DFT results

Compound  Case  Theory  Remark  Result
densified amorphous SiO2  one CH4 molecule  transition-state theory on PBE0-D3(BJ) on r2SCAN+rVV10 geometries  not checked against measurements; the glass is a bond-switching model; uncertain by an order of magnitude or more; a real film may be far more permeable  log10 of the permeability coefficient in mol/(m·s·Pa) at infinite dilution and 25 °C, median over 5 simulation cells -62.5; log10 of the permeability coefficient in mol/(m·s·Pa) at infinite dilution and 200 °C, median over 5 simulation cells -45.2; log10 of the permeability coefficient in mol/(m·s·Pa) at infinite dilution and 400 °C, median over 5 simulation cells -36.5; log10 of the permeability coefficient in mol/(m·s·Pa) at infinite dilution and 900 °C, median over 5 simulation cells -27.5
non-crystalline SiCN hydrogenated to 39 at.% H (cell formula Si36N22C28H54)  one H2 molecule, bottleneck geometry for a single cell: centre to nearest atom of the empty glass 1.96 Å, shortest guest–glass separation H···H 1.84 Å  transition-state theory on r2SCAN+rVV10  not checked against measurements; the glass is a bond-switching model; uncertain by an order of magnitude or more; a real film may be far more permeable  log₁₀[P/(mol m⁻¹ s⁻¹ Pa⁻¹)] (that cell, dilute gas, 25 °C) -16.1; log₁₀[P/(mol m⁻¹ s⁻¹ Pa⁻¹)] (that cell, dilute gas, 200 °C) -14.8; log₁₀[P/(mol m⁻¹ s⁻¹ Pa⁻¹)] (that cell, dilute gas, 400 °C) -14.1